Simulation summary

compound & symmetry & case & functional & remark & result \\
\hline
P(001) & Cmce & black-phosphorus-type structure, axes a < c < b, 17.9 Å slab, with a stepped cut in a cell of 3.30 × 10.68 Å, for the outermost P atom & r2SCAN+rVV10 & - & Bader effective charge Q -0.01 e; minimum P-P distance 2.223 Å \\
bare Al(111) & - & reaction SiHMe3 → SiMe3* + H* (dissociative adsorption), 1.10 nm² cell & r2SCAN+rVV10 & not checked against measurements & energy of adsorption before reaction, with negative values for bound states -0.39 eV; energy change on going from the separated reactants to the product 0.08 eV \\
monoclinic ZrO2 & P21/c & La on Zr's site next to N on O's site, charge -1, spin 1/2, on the O site with 4 Zr at a mean 2.21 Å, about C1 symmetry, nucleus: O with 2 Zr at 1.98 to 2.07 Å and 1 La at 2.24 Å, 4.49 Å from the atom with the most spin & HSE06 & this charge is never the stable one & oxygen-17 hyperfine interaction tensor eigenvalue closest to zero -5.37 MHz; intermediate-magnitude principal value of the ¹⁷O hyperfine tensor -5.48 MHz; oxygen-17 hyperfine interaction tensor eigenvalue farthest from zero -13.8 MHz; core-polarization contribution to the ¹⁷O isotropic hyperfine coupling constant 2.21 MHz \\
amorphous In-Zn oxide (In:Zn = 1:5) & - & O atom (bonded to 2 In and 2 Zn; 3.60 Å from the defect) at an O vacancy (charge +2; the missing O was bonded to 1 In and 3 Zn; nearest metals Zn at 2.4 Å, Zn at 2.5 Å, Zn at 2.7 Å, Zn at 3.1 Å and In at 3.1 Å) & LAK on r2SCAN geometries & such values missed their lab check; a learned potential made the glass; includes a lasting rearrangement of the glass & ¹⁷O QCC (C_Q) -1.60 MHz \\
a 3-atom W cluster on α-cristobalite SiO2(101) with 2.4 OSiMe3 and 2.4 OH per nm² & - & lowest flat-lying form & r2SCAN+rVV10 & may include a change of the surface itself; an atom lies within the surface; the flat form isn't level & shortest W-W bond length in the cluster 2.23 Å; minimum distance to surface H atoms 2.29 Å; net Bader charge of the cluster 0.35 e; Σm_Hirshfeld over the cluster atoms (spin only) 0.0 Bohr magnetons; E$_{adh}$, frozen free-cluster reference (positive = bound) 1.84 eV \\
indium phosphide InP & F$\bar{4}$3m & S substituting for P at an undissociated screw dislocation, Burgers vector 1/2⟨110⟩, line along ⟨110⟩, core structure: glide set, reconstructed with a double period, one defect per 16.7 Å of line & r2SCAN & - & nearest-neighbor distance of S at the dislocation core, charge state +1 2.51 Å; net atomic charge of S at the dislocation core from Löwdin population analysis, charge state +1 -0.33 e; core-centre distance of the minimum-energy site, charge +1 0.4 Å; ΔV/V (Voronoi) of its most favorable site in the clean core (q = +1) -3.9 % \\
the transition state of the gas-phase addition Mo((CH3)3CN)2Cl2 + CH3OH → Mo((CH3)3CNH)((CH3)3CN)(CH3O)Cl2 & - & singlet path & ωB97X-D3(BJ) & - & H-O distance (breaking bond) 1.31 Å; MBO of the breaking H–O bond 0.39; r_Mo–O (forming bond) 2.19 Å; Mayer bond order of the forming Mo-O bond 0.49; r_H–N (forming bond) 1.22 Å; Mayer bond order of the forming H-N bond 0.47 \\
gas-phase dissociation MgCp(iPr)⁺ → MgCp⁺ + iPr & - & - & ωB97M-V//ωB97X-D3(BJ) & not checked against measurements & ΔE$_{diss}$(0 K) 1.46 eV \\
amorphous In-Ga-O with In:Ga = 3:1 & - & O atom (bonded to 2 In and 1 Ga; to 2 In and 2 Ga without the defect; 2.43 Å from the defect) at interstitial H (charge -1; as H on metal; nearest metals In at 1.7 Å, In at 2.1 Å, In at 2.9 Å, Ga at 3.0 Å and In at 3.6 Å) & HSE06 on r2SCAN geometries & such values missed their lab check; a learned potential made the glass; usually not the lowest form at this charge; includes a lasting rearrangement of the glass & ¹⁷O QCC (C_Q) 4.50 MHz \\
H transfer from adsorbed HCOOH to the surface, leaving adsorbed HCOO, on Ru(0001) already bearing 1.9 MeCp ligands per square nanometer & - & lateral cell area: 1.59 nm² & harmonic transition-state theory on r2SCAN+rVV10//rev-vdW-DF2 & the same calculation in rev-vdW-DF2 missed its lab check on clean surfaces' barriers & log10(k$_{1}$/s⁻¹), forward step, T = 200 °C 11.6; log10(k$_{1}$/s⁻¹), forward step, T = 300 °C 11.9; log10(k$_{1}$/s⁻¹), forward step, T = 400 °C 12.1; log10 of the reverse rate coefficient in s⁻¹ per surface site at 300 °C, for unit coverages of the reacting species -1.8 \\
decomposition of Si$_{3}$H$_{8}$* to SiH$_{3}$SiHSiH$_{3}$* + H* over silicon-terminated tetragonal WSi$_{2}$(112) with preadsorbed tungsten (18.5 atoms/nm²) & - & lateral cell area: 1.24 nm² & rev-vdW-DF2 & this method missed its lab check on clean surfaces' barriers; the layer is metastable; only an estimate, as no saddle converged; a reactant or product has no intact minimum; the top lies below the separated reactants or products & transition-state energy referenced to the vapor-phase reactant -6.87 eV; coverage-induced shift of the transition-state energy from its clean-surface value, both relative to the gas phase -6.64 eV \\
chlorine substituting for oxygen in amorphous InGaZnO$_{4}$ generated with a cooling rate of 3 K/ps & - & where the host O had one 1.99 Å bond to Zn and two bonds to In of 2.03 and 2.05 Å & HISS & a learned potential made the glass; not checked against measurements; one site in one model; may include the glass's own relaxation & Fermi level, counted upwards from the conduction band minimum, at which the ion takes two electrons and parts into a neutral O vacancy and a distant ion (charge +1) 0.04 eV \\
the reaction Al(CH3)2* + CuCl* → Al(CH3)2Cl* + Cu* on Al/Cu-terminated η2-CuAl(001) (axes b < c < a) & - & - & optB88-vdW//rev-vdW-DF2 & this method puts whole depositions too far uphill & reaction energy at infinite separation of the adsorbed species -0.01 eV \\
an O vacancy near the interface of nitrided SiO2 on Si(110) & - & 3.4 Å into the amorphous SiO2 from interface 1, at a site bonded to 2 Si & HISS & one site in one model; a metastable level in HSE06; the same calculation in HSE06 missed its lab check & ε(+2/+1) − E$_{VBM}$, Si 0.21 eV \\
TiI4 adsorbed on TiN(111), with a full layer of NH in the places of the next N & - & coverage 1.08 per nm², intact & r2SCAN+rVV10 & an idealized termination & Bader charge on the adsorbate (net, positive for electron loss) -0.58 e; adsorption-induced work function change 2.58 eV; adsorbate spin magnetic moment from Hirshfeld partitioning (absolute value) 0.77 Bohr magnetons \\
vanadium nitride V$_{2}$N & P$\bar{3}$1m & interstitial B diffusion, fastest diffusion direction, in the (001) plane, p(B$_{2}$H$_{6}$) = p(H$_{2}$) = 1 bar, assuming a dilute solution and no compound formation & r2SCAN + harmonic transition-state theory & not checked against measurements; the lowest interstitial has a host atom off its site, which may take a high barrier to reach; in the undisturbed crystal it would dissolve less, bind to vacancies more strongly and perhaps move faster; one saddle of the network is mostly a move of host atoms, with an assumed prefactor; beyond the dilute limit, so only a formal value & log₁₀ of the permeability Φ (atoms m⁻¹ s⁻¹) at 400 °C 5.1; log₁₀ of the permeability Φ (atoms m⁻¹ s⁻¹) at 800 °C 13.5 \\
rutile SnO2 & P42/mnm & Tc on Sn's site, charge 0, spin 3/2, about D2h symmetry & DD-PBE0 on HSE06 geometries & - & total net spin on oxygen atoms 0.51 electrons; total net spin on tin atoms 0.05 electrons; total net spin on technetium atoms 2.45 electrons \\
amorphous In-Ga-O with In:Ga = 2:1 & - & In atom (bonded to 6 O; 3.62 Å from the defect) at an O vacancy holding one H (charge +1; as H on metal; the missing O was bonded to 4 In; nearest metals In at 2.2 Å, In at 2.2 Å, In at 2.4 Å, In at 2.6 Å and In at 3.6 Å) & HSE06 on r2SCAN geometries & such values missed their lab check, which had only other elements; a learned potential made the glass & ¹¹⁵In quadrupolar coupling constant C_Q -168 MHz \\
bare W(110) & - & surface W atom (bonded to 10 W, and to Cl of the adsorbate; level with the adsorbate-free surface's top heavy atom; one of 3 alike) beside the adsorbed product of the step SiCl4 → SiCl3* + Cl*, coverage 0.88 per nm² & PBEsol ΔSCF on r2SCAN+rVV10 geometries & its lab check passed, but had no case like this; the product may have lower forms & W 4f7/2 binding energy (referenced to the Fermi level, calibrated to one measured line) 31.26 eV; W 4f7/2 binding energy shift relative to the substrate peak -0.13 eV \\
MoCl$_{5}$* → MoCl$_{4}$* + Cl* over Si-terminated Mo$_{3}$Si(110) in the presence of 3.0 N(CH$_{3}$)$_{2}$ per nm² & - & lateral cell area: 1.35 nm² & optB88-vdW//rev-vdW-DF2 & the same calculation in rev-vdW-DF2 missed its lab check on clean surfaces' barriers; the layer rearranges into a higher form than its reference, and a lower one may exist & transition-state energy relative to the adsorbed reactant 0.17 eV; transition-state energy referenced to the vapor-phase reactant -3.01 eV; coverage-induced shift of the transition-state energy from its clean-surface value, both relative to the gas phase 0.48 eV \\
bilayer of ZrSSe (S-Zr-Se from the bottom) on ZrSSe (Se-Zr-S from the bottom) midway between AcB CaB and AcB AbC stacking & - & stacking written from the bottom layer up, anion sites capitalized & r2SCAN+rVV10 & not checked against measurements & energy relative to AcB CaB stacking 12.29 meV per unit cell; perpendicular distance between facing atomic planes of neighbouring layers 3.147 Å \\
α-Al$_{2}$O$_{3}$ & R$\bar{3}$c & complex of N incorporated on the O sublattice and Mg incorporated on the Al sublattice (N$_{\mathrm{O}}$–Mg$_{\mathrm{Al}}$), charge +3, spin 1/2, about C1 symmetry, nucleus: Al with 6 O at 1.79 to 2.15 Å, 2.56 Å from the atom with the most spin & DD-PBE0 on HSE06 geometries & - & ²⁷Al C$_{Q}$ 8.40 MHz; Voronoi spin population of the atom 0.002 electrons \\
ordered Hf$_{0.5}$Zr$_{0.5}$O$_{2}$ & Pc & complex of Y incorporated on the Zr sublattice and Al incorporated on the Hf sublattice (Y$_{\mathrm{Zr}}$–Al$_{\mathrm{Hf}}$), polar o-phase, (001) planes stacked Hf/Zr/Hf/Zr, q = -2 & r2SCAN & - & mean Bader charge on the 2 O atoms in the lower-valued of 2 groups at 3.1 Å from the defect centre -1.35 e; net Bader charge of one oxygen atom located 3.1 Å from the center of the defect, for the higher-valued of 2 kinds of site there -1.28 e; Bader charge on a single O atom at 3.4 Å from the defect centre -1.42 e; Bader charge on a single Zr atom at 3.5 Å from the defect centre 2.65 e; Bader charge on a single O atom at 3.8 Å from the defect centre -1.38 e; Bader charge on a single O atom at 3.9 Å from the defect centre -1.34 e \\
amorphous In-Ga-Zn-O (In:Ga:Zn = 1:3:6) & - & O atom (neighbours Ga at 1.86 Å (which has 5 O), Zn at 1.87 Å (4 O), Zn at 1.91 Å (4 O); 2.98 Å from the defect) at an O vacancy (charge +2; the missing O was bonded to 1 Ga and 3 Zn; nearest metals Zn at 1.7 Å, Ga at 2.3 Å, Ga at 2.6 Å, Zn at 2.8 Å and Zn at 2.8 Å) & r2SCAN & not checked against measurements; a learned potential made the glass; includes a lasting rearrangement of the glass; without the cell's charged background, about 0.2 eV higher per unit of positive charge; with the core hole its sign may differ & ΔE$_{B}$(O 1s, initial state) with respect to the pristine-film O average -0.49 eV; O 1s binding energy shift without final-state effects, relative to the same atom in the absence of the defect -0.62 eV \\
cubic diamond (C) & - & complex of a substitutional S atom and a substitutional Al atom (S$_{\mathrm{C}}$–Al$_{\mathrm{C}}$), charge -1, atom: C with 3 C at 1.51 Å and 1 Al at 1.74 Å, 1.7 Å from the defect & r2SCAN ΔSCF & such values missed their lab check; one k-point can split like atoms by about 0.3 eV & C 1s core-level shift relative to the perfect crystal -2.97 eV; C 1s BE shift due to initial-state effects, relative to the perfect lattice -3.03 eV; ΔE$_{B}$(C 1s) due to final-state effects (vs. the pristine host) 0.06 eV \\
fluorinated monoclinic HfO2(-111), with 18.3 F per nm² & - & Si atom (bonded to 3 H and Si; 1.5 Å above the adsorbate-free surface's top heavy atom) of intact adsorbed Si2H6, coverage 0.76 per nm² & r2SCAN on r2SCAN+rVV10 geometries & the surface is metastable, as it has a lower form & ground-state QTAIM charge of Si 1.67 e; Bader charge on core-ionised Si, counting the hole's positive charge 0.91 e; increase in the adsorbate's Bader electron population with the core hole (an overestimate of the charge transfer) 0.10 \\
monoclinic Ga$_{2}$O$_{3}$ & - & complex of an O vacancy and Li incorporated on the Ga sublattice (V$_{\mathrm{O}}$–Li$_{\mathrm{Ga}}$), charge +2, spin 1, on the Ga site with 4 O at a mean 1.84 Å and the O site with 3 Ga at a mean 1.91 Å, about Cs symmetry, nucleus: Ga with 6 O at 1.92 to 2.06 Å, 2.02 Å from the atom with the most spin, mean of 2 alike & PBEsol on HSE06 geometries & the isotropic part lacks core polarization & A$_{iso}$(⁶⁹Ga) -27.3 MHz; axial hyperfine coupling constant b of ⁶⁹Ga (with A∥ = a + 2b) -0.25 MHz \\
reaction SiOCH(CH3)2* → CH3CH(CH3)O* + Si* on Si/Ti-terminated C54-TiSi2(131) (axes a < b < c) & - & - & optB88-vdW//rev-vdW-DF2 & not checked against measurements & reaction energy at infinite separation of the adsorbed species -0.46 eV \\
tantalum silicide Ta$_{2}$Si & I4/mcm & free-standing (100) nanofilm (thickness 1.03 nm), 10 atomic layers, Si-terminated on both sides, T = 300 K, transport along [001] & r2SCAN & not checked against measurements & ballistic conductance per unit width 7.12 G₀/nm; ballistic electrical conductance divided by cross-section area 0.536 ×10¹⁵ S/m²; per-area ballistic conductance ratio (G/A)/(G/A)_bulk 1.03; bulk-normalized conductivity (CRTA, same τ as bulk) 1.16 \\
a-HfO$_{2}$/a-In$_{2}$O$_{3}$ stack & - & O atom (bonded to 1 H at 0.97 Å and 2 In at 2.10 to 2.22 Å; bonded to the added H; 5.8 Å into the amorphous In2O3 from the interface) at an O vacancy with added 2 H (charge +4; 5.2 Å into the amorphous In2O3 from the interface) in a stack & PBEsol ΔSCF on HSE06 geometries & atoms' shifts narrowly missed their lab check; one small model of the interface; includes a wider rearrangement of the stack; an unsure alignment; the passivant doesn't stay bonded at the defect & O 1s chemical shift from the average binding energy in the bulk-like region of the amorphous In$_{2}$O$_{3}$ in the absence of the defect 1.62 eV; O 1s initial-state shift with respect to the average binding energy in the interior of the amorphous In$_{2}$O$_{3}$ without the defect 0.87 eV; final-state contribution to the O 1s core-level shift relative to the mean line inside defect-free amorphous In$_{2}$O$_{3}$ 0.75 eV \\
4H-CSi & - & complex of a N interstitial defect and S incorporated on the C sublattice (N$_{\mathrm{i}}$–S$_{\mathrm{C}}$), 4H polytype, charge 0, spin 1/2, on the hexagonal site of C, about C1 symmetry, nucleus: C with 4 Si at 1.84 to 1.90 Å, 1.88 Å from the atom with the most spin & DD-PBE0 on HSE06 geometries & this charge is never the stable one & ¹³C isotropic hyperfine parameter a$_{iso}$ 60.0 MHz; ¹³C anisotropic hyperfine parameter b (A∥ = a + 2b) 2.83 MHz; Voronoi spin population of the atom 0.041 electrons \\
fluorinated wurtzite-phase ZnO(10$\bar{1}$0) carrying 11.9 F/nm² & - & O atom (in C5HF6O2; bonded to C, and to Zn of the surface) of reacted hexafluoroacetylacetone (enol) (split into C5HF6O2 (on Zn) and H (on O)), at a coverage of 0.75/nm² & HSE06 ΔSCF on r2SCAN+rVV10 geometries & not checked against measurements; the surface is metastable, as it has a lower form; other products may be lower & ΔE$_{B}$(O 1s) vs. O bonded to C in gas-phase Hhfac -0.57 eV \\